DFT results

[HSE06 hybrid DFT] barium nickel chloride (BaNiCl6) (space group No. 166), at a pressure of 2 GPa: calculated direct band gap = 0.901 eV, 50th-percentile optical transition energy = 2.779 eV
[r²SCAN+rVV10] MgZnPbCrO6 (space group No. 146) (remark: doubtful: it includes the strain energy of another functional's geometry): ΔE_f = -1.82 eV per atom
[WC] CrIr5 (space group Cmmm), spins up-up-down: net magnetic moment μ = 0.00 μB/atom
[r2SCAN meta-GGA] CsKGe2H6 (space group Pm), on the lattice of RbKGe2H6: Θ_D (elastic) = 202.8 K
[PET-OMat-S (machine-learned potential)] In2Cu3 (space group R-3m) (remark: without LO-TO splitting): maximum zone-center phonon frequency (no LO-TO splitting) = 220 cm⁻¹
[DFT (PBEsol)] Ta2Nb4As3P3 (space group No. 8): calculated electronic band gap = 0.00 eV
[HISS] intermetallic Nb3Mo13 (space group No. 38), at a pressure of 10 GPa: calculated electronic band gap = 0.00 eV
[B3LYP] PbBeZnSe3 (space group P3m1): calculated direct band gap = 1.964 eV